Calculated properties

[transition-state theory on rev-vdW-DF2//r²SCAN+rVV10 (no better than guessing on published processes)] Co(0001), with a full layer of H in fcc hollows versus methylated amorphous SiO2 (a model of SiOCH), with 2.8 Si-CH3 and 1.4 OH per nm², initial uptake of bis(ethylcyclopentadienyl)ruthenium with no inhibitor, precursor at 10 Pa (remark: this method missed its lab check on sticking probabilities; first steps on ideal surfaces, not a film's selectivity; one patch of a glass that a learned potential made; the slab may have a lower form; this approach missed its lab check on selectivity; uptake on H-covered Co may be too high; uptake on SiOCH may be too high): decimal logarithm of the uptake-rate ratio H-covered Co : SiOCH at 250 °C = 2.4, decimal logarithm of the uptake-rate ratio H-covered Co : SiOCH at 350 °C = 1.4